{"formula": "Pb4SnSe5(11-20) surface", "sg": "R-3m", "case": "4.3 Å thick film", "xc": "DFT-PBEsol", "⟨dNN⟩ [angstrom]": 2.791, "film thickness (nucleus to nucleus) [angstrom]": 2.014, "minimum distance between any two atoms [angstrom]": 2.723}
{"formula": "GeSb2S2Te2", "sg": "R3m", "case": "two-dimensional (2D) nanosheet, layer count 1", "xc": "rVV10", "⟨dNN⟩ [angstrom]": 2.835, "vertical distance between the top and bottom atoms [angstrom]": 10.72, "cell length a [angstrom]": 4.105}
{"formula": "K4HgP2", "sg": "R-3m", "case": "(11-20) surface, 5.6 Å film", "xc": "DFT-PBEsol", "⟨dNN⟩ [angstrom]": 2.830, "film thickness (nucleus to nucleus) [angstrom]": 3.306, "minimum distance between any two atoms [angstrom]": 2.388}
{"formula": "IrPd2(010) surface", "sg": "Cmmm", "case": "17.4 Å thick film", "xc": "DFT-PBEsol", "⟨dNN⟩ [angstrom]": 2.676, "film thickness (nucleus to nucleus) [angstrom]": 15.59, "minimum distance between any two atoms [angstrom]": 2.642}